With DFT-r2SCAN, we obtain for Al2Ca3P4 (space group C2/c, #15) a dNN(Al–P) of 2.35 Å and a dNN(Ca–P) of 2.84 Å.
Calculations on Ba3Si2As4 (space group C2/c) with r²SCAN+rVV10 yield a dNN(Si–As) of 2.35 Å and a dNN(Ba–As) of 3.25 Å.
With DFT-r2SCAN, we obtain for Sc5SiS4 (space group I4/m) a dNN(Sc–Si) of 2.60 Å and a dNN(Sc–S) of 2.62 Å.
With DFT-r2SCAN, we obtain for AgCa6Ni2 (space group Immm, #71) a first-neighbor distance r(Ni–Ni) of 2.29 Å, a dNN(Ca–Ni) of 2.88 Å and a dNN(Ca–Ag) of 3.08 Å.
Calculations on Se4Ta (space group P4/mcc, #124) with DFT-r2SCAN yield a first-neighbor distance r(Se–Se) of 2.55 Å and a dNN(Ta–Se) of 2.68 Å.
With r²SCAN+U, we obtain for GeO2V (space group C2/m, #12) a dNN(V–O) of 1.99 Å and a dNN(Ge–O) of 2.12 Å.
Calculations on X2-O5SiY2 (space group C2/c, #15) with DFT-r2SCAN yield a dNN(Si–O) of 1.62 Å and a dNN(Y–O) of 2.21 Å.
With DFT-r2SCAN, we obtain for Ba2NiCuP2 (space group P-6m2) a dNN(Cu–P) of 2.35 Å, a dNN(Ni–P) of 2.35 Å and a dNN(Ba–Ni) of 3.30 Å.
With r²SCAN+rVV10, we obtain for AgF8GeH2 (space group P-1, #2) a dNN(H–F) of 1.00 Å, a dNN(Ge–F) of 1.73 Å and a dNN(Ag–F) of 2.06 Å.
Calculations on O29V12 (space group C2/m, #12) with DFT-r2SCAN yield a dNN(V–O) of 1.55 Å.
With DFT-r2SCAN, we obtain for SeV (space group P63/mmc, #194) a dNN(V–Se) of 2.64 Å.
With DFT-r2SCAN, we obtain for CaNb2O6 (space group C2/m) a dNN(Nb–O) of 1.81 Å and a dNN(Ca–O) of 2.33 Å.